Computed values

PBE+D3(BJ) gives a freestanding sheet of rhombohedral SbVN<sub>2</sub>Cl<sub>2</sub> in R3m, #160 (N = 2 layers) a mean distance to the nearest neighbour of 2.242 Å, a height between the outermost atoms of 15.44 Å and a mean spacing of the layers of 9.197 Å.
DFT (PBE) gives the (1 0 0) tetragonal RbCuTe surface in P4/nmm, #129 (t<sub>film</sub> = 4.7 Å) a mean distance to the nearest neighbour of 2.796 Å, a distance between the film's outermost nuclei of 3.165 Å and a shortest distance between two atoms of 2.592 Å.
DFT (PBE) predicts that the (11-20) hexagonal AlHfN<sub>2</sub>F surface in P-6m2, #187 (t<sub>film</sub> = 10.0 Å) has a mean distance to the nearest neighbour of 1.868 Å, a distance between the film's outermost nuclei of 11.52 Å and a shortest distance between two atoms of 1.727 Å.
DFT (PBEsol) gives the (11-20) LiNbO3-type LiTaO<sub>3</sub> surface (t<sub>film</sub> = 7.7 Å) a mean distance to the nearest neighbour of 1.905 Å, a distance between the film's outermost nuclei of 7.612 Å and a shortest distance between two atoms of 1.794 Å.
DFT (PBEsol) predicts that the (11-20) alpha-GeTe surface (t<sub>film</sub> = 10.4 Å) has a mean distance to the nearest neighbour of 2.722 Å, a distance between the film's outermost nuclei of 8.238 Å and a shortest distance between two atoms of 2.631 Å.
DFT (PBE) gives a (001) thin film of TiSi<sub>2</sub> (roughly 7 Å in thickness, outermost Si sites occupied by Al) a mean distance to the nearest neighbour of 2.550 Å, a height between the outermost atoms of 5.950 Å and a distance from a replaced site to the nearest atom of the rest of the film of 2.564 Å.
DFT (PBEsol) gives the (11-20) rhombohedral FePd surface in R-3m, #166 (t<sub>film</sub> = 8.0 Å) a mean distance to the nearest neighbour of 2.530 Å, a distance between the film's outermost nuclei of 6.714 Å and a shortest distance between two atoms of 2.414 Å.
DFT (PBEsol) predicts that the (11-20) trigonal SiC<sub>2</sub> surface in P-3m1, #164 (t<sub>film</sub> = 8.7 Å) has a mean distance to the nearest neighbour of 1.606 Å, a distance between the film's outermost nuclei of 7.487 Å and a shortest distance between two atoms of 1.399 Å.
DFT (PBEsol) predicts that a sheet of In2Sb2Te5Se has a mean distance to the nearest neighbour of 2.876 Å, a height between the outermost atoms of 7.107 Å, a lattice constant a of 4.208 Å, a lattice constant b of 7.254 Å, a mean distance from Te to its 3 nearest neighbours of 2.972 Å and a mean distance from Se to its 3 nearest neighbours of 2.794 Å.
DFT (PBE) gives the (0 1 0) monoclinic ordered In<sub>0.5</sub>Ga<sub>0.5</sub>P<sub>0.5</sub>As<sub>0.5</sub> surface in Cm, #8 (t<sub>film</sub> = 4.1 Å) a mean distance to the nearest neighbour of 2.411 Å, a distance between the film's outermost nuclei of 2.606 Å and a shortest distance between two atoms of 2.312 Å.
DFT (PBEsol) predicts that the (1 1 0) cubic Be<sub>2</sub>MnCo surface in Fm-3m, #225 (t<sub>film</sub> = 7.4 Å) has a mean distance to the nearest neighbour of 2.268 Å, a distance between the film's outermost nuclei of 6.019 Å and a shortest distance between two atoms of 2.252 Å.
DFT (PBE) predicts that the (110) surface of HfSiO4 in F-43m (8.7 Å film) has a mean distance to the nearest neighbour of 1.686 Å, a distance between the film's outermost nuclei of 8.750 Å and a shortest distance between two atoms of 1.558 Å.
DFT (PBE) predicts that the (0 0 1) rock-salt HfN surface in Fm-3m, #225 (t<sub>film</sub> = 15.9 Å) has a mean distance to the nearest neighbour of 2.234 Å, a distance between the film's outermost nuclei of 13.78 Å and a shortest distance between two atoms of 2.148 Å.
DFT (PBE) gives the (0 1 0) orthorhombic LaTaO<sub>4</sub> surface (t<sub>film</sub> = 22.5 Å) a mean distance to the nearest neighbour of 2.036 Å, a distance between the film's outermost nuclei of 20.72 Å and a shortest distance between two atoms of 1.881 Å.
DFT (PBEsol) gives the (100) surface of α-PbO2 in Pbcn (7.6 Å film) a mean distance to the nearest neighbour of 2.113 Å, a distance between the film's outermost nuclei of 7.290 Å and a shortest distance between two atoms of 2.073 Å.
DFT (PBE) gives a (001) thin film of TiMo (thickness ≈ 10 Å, indexed as {211} in the underlying cubic cell, Nb substituted for the outermost Ti) a mean distance to the nearest neighbour of 2.619 Å, a height between the outermost atoms of 8.672 Å and a distance from a replaced site to the nearest atom of the rest of the film of 2.538 Å.
DFT (PBEsol) gives the (11-20) surface of ZrMoN2 in P-6m2 (5.9 Å film) a mean distance to the nearest neighbour of 2.078 Å, a distance between the film's outermost nuclei of 4.593 Å and a shortest distance between two atoms of 1.988 Å.
DFT (PBE) predicts that the (1 0 0) tetragonal FeCoPd surface in I4mm, #107 (t<sub>film</sub> = 7.0 Å) has a mean distance to the nearest neighbour of 2.419 Å, a distance between the film's outermost nuclei of 5.714 Å and a shortest distance between two atoms of 2.279 Å.
DFT (PBE) gives the (1 1 0) CsCl-type RuTi surface (t<sub>film</sub> = 13.1 Å) a mean distance to the nearest neighbour of 2.617 Å, a distance between the film's outermost nuclei of 10.92 Å and a shortest distance between two atoms of 2.525 Å.
DFT (PBEsol) gives Li3As in P63/mmc (remark: doubtful) a mean distance to the nearest neighbour of 2.545 Å.
DFT (PBE) predicts that the (1 0 0) MnP-type PtGe surface in Pnma, #62 (t<sub>film</sub> = 5.8 Å) has a mean distance to the nearest neighbour of 2.504 Å, a distance between the film's outermost nuclei of 4.935 Å and a shortest distance between two atoms of 2.493 Å.
DFT (PBEsol) gives the (10-10) wurtzite GaN surface (t<sub>film</sub> = 13.8 Å) a mean distance to the nearest neighbour of 1.902 Å, a distance between the film's outermost nuclei of 11.91 Å and a shortest distance between two atoms of 1.812 Å.
DFT (PBEsol) gives the (1 1 0) D03 Fe<sub>3</sub>Ga surface (t<sub>film</sub> = 4.0 Å) a mean distance to the nearest neighbour of 2.393 Å, a distance between the film's outermost nuclei of 2.699 Å and a shortest distance between two atoms of 2.359 Å.
DFT (PBEsol) gives the (0 0 1) rutile SnO<sub>2</sub> surface (t<sub>film</sub> = 4.8 Å) a mean distance to the nearest neighbour of 1.971 Å, a distance between the film's outermost nuclei of 3.403 Å and a shortest distance between two atoms of 1.957 Å.